Calculated properties

| compound | symmetry | case | theory | remark | result |
|---|---|---|---|---|---|
| SiOCH model surface of methylated a-SiO<sub>2</sub> (2.8 Si-CH<sub>3</sub>/nm², 1.4 OH/nm²) | - | TiCl4 adsorbed, cell footprint 1.45 nm² | optB88-vdW//r2SCAN+rVV10 | not checked against measurements; one patch of a glass that a learned potential made; the slab may have a lower form | non-dissociative adsorption energy (negative if bound) -0.64 eV |
| low-density a-InGaZnO<sub>4</sub> model with ρ = 5.53 g·cm⁻³ | - | O atom (bonded to 1 In, 1 Ga and 1 Zn; 3.42 Å from the defect) at interstitial H (charge -1; as a hydroxyl; nearest metals Zn at 2.4 Å, Ga at 2.5 Å, In at 2.5 Å, In at 2.8 Å and Ga at 3.2 Å) | r²SCAN | not checked against measurements; a learned potential made the glass; metals trap two of the electrons, and in HSE06 such forms are almost never as stable as charge +1; includes a lasting rearrangement of the glass; without the cell's charged background, about 0.2 eV higher per unit of positive charge; with the core hole its sign may differ | initial-state chemical shift of the O 1s binding energy from its mean in the defect-free film -0.74 eV; O 1s BE shift (initial state only, same atom, defective minus pristine) -0.21 eV |
| the reaction Ru(CH2CHCHCH2)(CO)3(g) + 4 O2(g) → Ru(s) + 4 CO2(g) + 3 CO(g) + 3 H2(g) | - | - | ωB97M(2) with measured sublimation enthalpies | the same calculation in ωB97M-V missed its lab check | ΔH_298K for the reaction -14.97 eV |
| monoclinic HfO<sub>2</sub> | P2<sub>1</sub>/c | V<sub>O</sub>-V<sub>O</sub> complex, most stable geometry for each charge state | HSE06 | the supercell may bias an open shell's anisotropy; not checked against measurements | biaxial strain coefficient of the formation energy ((001) plane, tensile strain positive) in charge state -1, Fermi energy at the valence-band maximum -26 meV/%; dE^f/dε under [100] uniaxial tension, charge state -1, E<sub>F</sub> = E<sub>V</sub> -54 meV/% |
| 2×2 adatom structure of clean Si(111) | - | reaction BH3(g) → BH2* + H* (dissociative adsorption; BH2 goes to the Si rest atom and H to the Si adatom) at an adatom and the nearest rest atom (bare Si and bare Si), cell cross-section 1.54 nm² parallel to the surface | HSE06-D3(BJ)//r2SCAN+rVV10 | r2SCAN+rVV10 missed its lab check on barriers | activation energy from the adsorbed state 0.56 eV; E<sub>TS</sub> − E(separated reactants) -1.06 eV; reverse activation barrier E<sub>a</sub>(rev) 0.76 eV |
| cyclo[CH(O)CHCHCHCH]* → CHCHCHCHCHO* on Mo(110) | - | - | r2SCAN+rVV10//rev-vdW-DF2 | not checked against measurements | reaction energy relative to isolated adsorbed species, without coadsorbate interactions -0.54 eV |